First-principles data

At the HSE06 on r2SCAN geometries level, an In atom (bonded to 5 O and 1 H; to 6 O without the defect; 1.86 Å from the defect) at interstitial H (charge -1; as H on metal; nearest metals Zn at 1.7 Å, In at 1.9 Å, Zn at 2.6 Å, Zn at 3.4 Å and Ga at 3.4 Å) in InGaZnO₄ with an amorphous structure (remark: such values missed their lab check, which had only other elements; a learned potential made the glass; usually not the lowest form at this charge) shows a quadrupole coupling C_Q of ¹¹⁵In of 208 MHz.
At the r2SCAN level, an In atom (bonded to 5 O at 2.05 to 2.44 Å) in amorphous In2O3 (defect-free, quenched sample 4) (remark: such values missed their lab check, which had only other elements; a learned potential made the glass) shows a quadrupole coupling C_Q of ¹¹⁵In of 151 MHz and a field-gradient asymmetry η of 0.14.
At the r2SCAN level, an In atom (bonded to 4 O at 2.01 to 2.19 Å) in amorphous InGaZnO_x (In/Ga/Zn molar ratio 2/1/1) (non-defective cell, melt-quench realization 7) (remark: such values missed their lab check, which had only other elements; a learned potential made the glass) shows a quadrupole coupling C_Q of ¹¹⁵In of 348 MHz and a field-gradient asymmetry η of 0.86.
At the r2SCAN level, an In atom (bonded to 5 O; 3.20 Å from the defect) at an O vacancy holding one H (charge +1; as H on metal; the missing O was bonded to 4 In; nearest metals In at 2.0 Å, In at 2.4 Å, In at 2.5 Å, In at 2.6 Å and In at 3.2 Å) in a-InGaO (In:Ga = 3:1) (remark: such values missed their lab check, which had only other elements; a learned potential made the glass) shows a quadrupole coupling C_Q of ¹¹⁵In of 189 MHz and a field-gradient asymmetry η of 0.43.
According to HSE06 on r2SCAN geometries, an In atom (bonded to 6 O; 3.72 Å from the defect) at interstitial H (charge -1; as H on metal; nearest metals In at 1.8 Å, In at 2.1 Å, In at 2.9 Å, In at 2.9 Å and In at 3.2 Å) in amorphous InGaZnO_x (In/Ga/Zn molar ratio 10/1/1) (remark: such values missed their lab check, which had only other elements; a learned potential made the glass; usually not the lowest form at this charge) has a quadrupole coupling C_Q of ¹¹⁵In of -175 MHz.